K₂SeCl₄ (I4/mmm, no. 139) by DFT (PBEsol) => elastic stiffness c33 22.06 GPa, elastic stiffness c44 5.71 GPa, ν_VRH 0.262, longitudinal sound velocity v_l (polycrystalline) 3.042 km s⁻¹, polycrystalline transverse sound velocity 1.727 km s⁻¹, Debye temperature from elastic constants 185.3 K